First-principles data

When gaseous CH3CF=CH2 (name: 2-fluoropropene) is calculated with G0W0@ωB97X-D3(BJ)//ωB97X-D3(BJ) (remark: not checked against measurements), the vertical ionization energy from occupied level 10 (counted from the HOMO, degenerate levels as one) is 23.3 eV, the vertical ionization energy from occupied level 11 (counted from the HOMO, degenerate levels as one) is 25.5 eV and the vertical ionization energy from occupied level 12 (counted from the HOMO, degenerate levels as one) is 37.9 eV.
We ran G0W0@ωB97X-D3(BJ)//ωB97X-D3(BJ) on gaseous PH2(tBu) (name: (tert-butyl)phosphine) (remark: not checked against measurements) and found that its vertical ionization energy from occupied level 10 (counted from the HOMO, degenerate levels as one) is 20.5 eV, its vertical ionization energy from occupied level 11 (counted from the HOMO, degenerate levels as one) is 22.5 eV and its vertical ionization energy from occupied level 12 (counted from the HOMO, degenerate levels as one) is 25.7 eV.